Relaxed structures from a DFT study of the gas-phase ligand exchange Pt(CH3)2(CO)2 + SiH3N(CH3)2 → Pt(N(CH3)2)(CH3)(CO)2 + SiH3CH3

They can include metastable forms and fragments. Learned potentials proposed many of the starting structures.

A free molecule (5 C, 9 H, 1 N, 2 O and 1 Pt atoms, singlet), relaxed in ωB97X-D3(BJ):
18
pbc="F F F"
Pt 0.559 -0.011 1.067
C -1.234 -1.028 1.295
H -1.121 -2.042 0.88
H -1.581 -1.125 2.335
H -2.011 -0.502 0.723
C 0.364 1.363 -1.56
H -0.558 1.973 -1.456
H 0.548 1.242 -2.645
H 1.191 1.967 -1.152
N 0.277 0.066 -0.916
C -0.687 -0.766 -1.601
H -0.439 -0.802 -2.679
H -0.661 -1.798 -1.226
H -1.734 -0.402 -1.525
C 2.292 0.924 0.785
O 3.324 1.37 0.651
C 0.725 -0.173 2.944
O 0.748 -0.257 4.078
